Computed values

Al(Me-amd)I2 on the Al/Sc-terminated Al₃Sc(111) surface, Me-amd: N,N'-dimethylacetamidinate
functional: rev-vdW-DF2
remark: an adsorbate has partly split; some starts fell apart, so it may be short-lived
minimum Al-Al bond length between adsorbate and surface: 2.82 Å
d_min(Al–Sc), adsorbate Al to surface Sc: 2.98 Å
d_min(N–Sc), adsorbate N to surface Sc: 2.42 Å
d_min(I–Sc), adsorbate I to surface Sc: 2.95 Å
d_min(I–Al), adsorbate I to surface Al: 2.96 Å
maximum Al-N bond length within the adsorbate: 2.00 Å

Al(Me-amd)(CH3) adsorbed on Al-terminated θ-CuAl2(001) precovered with 8.2 N per nm², 1.46 nm² cell, Me-amd: N,N'-dimethylacetamidinate
functional: rev-vdW-DF2
remark: the surface itself rearranges; the search may have missed a lower arrangement of the layer; may include a further rebuilding of the surface
minimum Al-Al bond length between adsorbate and surface: 2.98 Å
d_min(N–Al), adsorbate N to surface Al: 1.95 Å
d_min(C–Al), adsorbate C to surface Al: 2.10 Å
maximum Al-C bond length within the adsorbate: 2.54 Å
maximum Al-N bond length within the adsorbate: 1.99 Å
maximum C-N bond length within the adsorbate: 1.54 Å